Hf4CN3 in Cmmm
functional: r2SCAN
density: 13.49 g/cm³
energy above competing phases: 7 meV/atom
cohesive energy: 7.66 eV/atom
states at Fermi level: 0.26 per eV per atom

Nb-Re-Sn compound Nb4Re3Sn in Im-3m
functional: r2SCAN
volume: 16.9 Å³/atom

Li2Mg5Ge2Te8 in P-3m1
functional: G0W0 with the Wannier-Mott model (from r²SCAN)
remark: estimated for the indirect exciton, with the direct one at 1.86 eV, and with the binding by the Wannier-Mott model
calculated optical gap by G0W0 and the Bethe-Salpeter equation: 1.66 eV

RbInBr3 in R-3
functional: r²SCAN+rVV10, with polar phonons by Feynman's polaron
mass of the electrons' large polaron: 0.723 mₑ